First-principles data

Task: estimate the rev-vdW-DF2//r2SCAN+rVV10 result for the etch step Cl(g) → Cl (on the site's own Si), with the surface's Si-Si (the named bond) parted (the first reaction of Cl• near the Si-Si back bond of (*Si)2SiCl2; once the site has reacted with 1 HCl) on H-terminated Si(111) with one H per top-layer Si atom (cell area 1.15 nm²) (remark: r2SCAN+rVV10 missed its lab check on barriers; a barrierless path may exist; a structure isn't fully relaxed; another bond may react more easily; its electronic state is in doubt; semilocal DFT tends to lower or remove radicals' barriers; the etchant has already bound at the start; the path was followed in a higher electronic state; the saddle may be that of another motion).
Answer: ΔE‡ relative to the initial state 0.19 eV